First-principles data

[our DFT code (r²SCAN)] CuAlS2:Zn ([Zn] = 10^20.2 cm⁻³, growth temperature 950 °C, anion share 1, Cu share 1): log10 of the solubility limit in cm⁻³ = 21.20, supersaturation (μ − μ_sat) = -0.262 eV
[VASP (PBEsol)] MgTe with 8% ZnTe, doped with 10^16.12 cm⁻³ Li and 10^16 cm⁻³ Cl, grown at 720 °C with anion share 1: log10 of the solubility limit in cm⁻³ = 20.80, supersaturation (μ − μ_sat) = -0.242 eV
[VASP (PBEsol)] CuGaSe2, doped with 10^19 cm⁻³ Li, grown at 950 °C with anion share 1 and copper share 1 (remark: a lower limit): log10 of the solubility limit in cm⁻³ = 21.50
[HSE (33% exact exchange) defect and phase energies in mass action] GaAs, doped with 10^16.95 cm⁻³ Be, grown at 750 °C with anion share 0.6: log10 of the solubility limit in cm⁻³ = 19.86, supersaturation (μ − μ_sat) = -1.20 eV
[VASP (PBEsol)] CuInSe2:Cd ([Cd] = 10^20.7 cm⁻³, growth temperature 650 °C, anion share 1, Cu share 0.75) (remark: a lower limit): log10 of the solubility limit in cm⁻³ = 21.50
[HSE (33% exact exchange) defect and phase energies in mass action] ZnSe grown in a hydrogen ambient (10^−1 bar, 780 °C, anion share 1) with Li at a doping level of 10^16 cm⁻³ and given a post-growth anneal at 500 °C: log10 of the solubility limit in cm⁻³ = 19.83, supersaturation (μ − μ_sat) = -1.06 eV
[HSE (33% exact exchange) defect and phase energies in mass action] InP, doped with 10^18.4 cm⁻³ Mg, grown at 1000 °C with anion share 0.7: log10 of the solubility limit in cm⁻³ = 19.55, supersaturation (μ − μ_sat) = -0.262 eV
[HSE (33% exact exchange) defect and phase energies in mass action] GaP–AlP alloy (5% AlP) doped with Zn to 10^18.4 cm⁻³, grown at 1000 °C, anion share 0.55 and a hydrogen partial pressure of 10^−1 bar, with a post-growth anneal at 475 °C: log10 of the solubility limit in cm⁻³ = 19.62, supersaturation (μ − μ_sat) = -0.553 eV
[our DFT code (r²SCAN)] 15% GeO2-alloyed SnO2 (dopant: N at 10^15.4/cm³, T_growth: 600 °C, anion share: 1, hydrogen pressure during growth: 10^0 bar) (remark: hydrogen from H2 or its compound with the anion, whichever gives it the lower chemical potential; an upper limit): log10 of the solubility limit in cm⁻³ = 10.00
[HSE (33% exact exchange) defect and phase energies with PBEsol corrections in mass action] 10^18.5 cm⁻³ Si-doped GaSb from growth at 400 °C and anion share 0.67: log10 of the solubility limit in cm⁻³ = 17.84, supersaturation (μ − μ_sat) = 0.159 eV
[HSE (33% exact exchange) defect and phase energies in mass action] GaP:C ([C] = 10^17 cm⁻³, growth temperature 950 °C, anion share 0): log10 of the solubility limit in cm⁻³ = 15.47, supersaturation (μ − μ_sat) = 0.495 eV
[HSE (33% exact exchange) defect and phase energies in mass action] GaAs with 40% GaP, doped with 10^16.87 cm⁻³ Be, grown at 770 °C with anion share 0.5: log10 of the solubility limit in cm⁻³ = 19.49, supersaturation (μ − μ_sat) = -1.07 eV